Computed values

- (103) α-ThSi2-type lanthanum disilicide surface (I41/amd, no. 141): DFT (r2SCAN) γ_surf 0.84 J m⁻²
- Ru3RhSb9Te3 (R3, no. 146): DFT (r2SCAN) theoretical density 7.70 g cm⁻³
- titanium(II) selenide (TiSe) (R-3m, no. 166): DFT (r2SCAN) formation energy per atom -1.24 eV per atom [measured: TiSe (phase not stated): formation enthalpy -222 kJ/mol (298.15 K, provisional value, uncertainty 42 kJ/mol, phase homogeneity range uncertain, calorimetry)]
- Cr16O25 (P-3, no. 147): r2SCAN+U calculated bandgap 1.71 eV
- Os2O3Br4 (Pmmm, no. 47): vdW-DF-cx atomic volume 20.6 Å³ per atom
- HgGa2Si6Se2 (R-3m, no. 166): HSEsol magnetization M 0.00 μB per atom
- Cd2SnSiAs4 (I-4, no. 82): hybrid DFT (HSE06) calculated bandgap 0.92 eV
- Ag5TlSe (P4/nmm, no. 129): r2SCAN+rVV10 magnetization M 0.00 μB per atom
- (100) Pt2AlSi3 surface (P-4m2, no. 115): DFT (r2SCAN) work function φ 4.69 eV
- aluminum orthoarsenate (AlAsO4) (I-4, no. 82): DFT (r2SCAN) shear modulus G 19 GPa, E-modulus 45 GPa
- Ni2Cu5Al (P4/mmm, no. 123): DFT (r2SCAN) magnetization M 0.00 μB per atom
- Cu3Cd6In3Sn2S14 (P1): r2SCAN+rVV10, at 0 K, by one route spontaneous polarization 7.3 μC/cm²